DFT results

Au3Ag (Pm-3m), on the lattice of CuAu3 | EAM (force field) | lowest optical phonon at the zone centre (negative if imaginary) 100.8 cm⁻¹
indium monotelluride (P6_3/mmc), +1.5% uniaxial strain along [11-20], other dimensions held | r2SCAN+rVV10 | lowest optical phonon at the zone centre (negative if imaginary) 14.86 cm⁻¹
Sb2Te3, sheet, -1% biaxial strain in its plane | PBE+D4 | lowest optical phonon at the zone centre (negative if imaginary) 48.62 cm⁻¹
ordered Sn0.5Ge0.5 (P6_3mc), +1.6% uniaxial strain along [11-20] | LDA | lowest optical phonon at the zone centre (negative if imaginary) 39.92 cm⁻¹
ZrAlPbLaO6 (F-43m) | MACE-MPA-0 (machine-learned potential) | lowest optical phonon at the zone centre (negative if imaginary) -186.0 cm⁻¹
Al2Zn2Na (I4/mmm) | PBEsol | lowest optical phonon at the zone centre (negative if imaginary) 102.1 cm⁻¹
theta-Ga2Cu | vdW-DF-cx | lowest optical phonon at the zone centre (negative if imaginary) 67.76 cm⁻¹
2H-NbLiS2, -3.6% uniaxial strain along [11-20], other dimensions held | CHGNet 0.3.0 (machine-learned potential) | lowest optical phonon at the zone centre (negative if imaginary) 47.76 cm⁻¹